Q: What does r2SCAN+rVV10 give for the (110) surface of CrRh [P4/mmm] (9.2 Å film)?
A: The net spin moment is 1.66 μ_B/atom.

Q: What does r2SCAN give for a neutral vacancy on the Ga sublattice (site 3 of 5) in Ga<sub>5</sub>AlAs<sub>2</sub>Sb<sub>4</sub> [Pmm2] (24-atom cell, from the pure elements)?
A: The defect formation energy is 2.74 eV.

Task: estimate the LDA result for Ni4In2Sn5Bi [P-42m] (remark: doubtful: it includes the strain energy of another functional's geometry).
Answer: formation energy from the elements -0.06 eV atom⁻¹

Task: estimate the SevenNet-0 (machine-learned potential) result for Pb at the Zn position in chalcopyrite ZnGeP<sub>2</sub> [I-42d] (1 in 8).
Answer: substitutional energy 1.46 eV

Q: What does MACE-MPA-0 (machine-learned potential) give for PdCu3Ag5 [Imm2]?
A: The shear modulus (VRH average) is 33.71 GPa, the E<sub>VRH</sub> is 91.17 GPa, the highest Γ-point phonon frequency of the simulation cell is 175.2 1/cm, the mixing energy relative to PdCu<sub>8</sub> and PdAg<sub>8</sub> in the I4/mmm structure is 75.36 meV per atom, the Poisson's ratio (Voigt–Reuss–Hill average) is 0.352 and the longitudinal sound speed in the polycrystalline material is 3.887 km s⁻¹.

Task: estimate the HSE06 result for TlHgInBr5Cl [P1] (remark: doubtful: it includes the strain energy of another functional's geometry).
Answer: mixing energy relative to TlHgInCl<sub>6</sub> and TlHgInBr<sub>6</sub> in the P312 structure -2.962 meV per atom

Task: estimate the PBEsol result for a Ti<sub>5</sub>Ru<sub>6</sub>Sb(0 0 1) slab [Immm] (19.6 Å film).
Answer: work function 4.69 eV

Q: What does BLYP give for ordered Ta<sub>0.25</sub>Nb<sub>0.75</sub>As<sub>0.5</sub>P<sub>0.5</sub> [Cm] (remark: doubtful: it includes the strain energy of another functional's geometry)?
A: The mixing energy relative to Nb<sub>2</sub>AsP and Ta<sub>2</sub>AsP in the Cm structure is -2.428 meV per atom.

Q: What does SevenNet-0 (machine-learned potential) give for neutral Al on the As site in ordered Al<sub>0.75</sub>Ga<sub>0.25</sub>Sb<sub>0.75</sub>As<sub>0.25</sub> [R3m] (32-atom cell, from the pure elements)?
A: The defect formation energy is 1.86 eV.

Task: estimate the HISS result for InSnSb<sub>2</sub> [R-3m].
Answer: density of states within about 0.4 eV of the Fermi energy 0.424 states/eV per atom

Task: estimate the LDA result for a Li<sub>2</sub>CN<sub>2</sub>(1 0 0) slab [I4/mmm] (7.3 Å film).
Answer: ionization energy 5.19 eV

Task: estimate the PBEsol result for Ti at the Cr position (8-fold site) in Cr<sub>5</sub>BSi<sub>3</sub> [P6<sub>3</sub>/mcm] (1 in 20).
Answer: substitutional energy -0.35 eV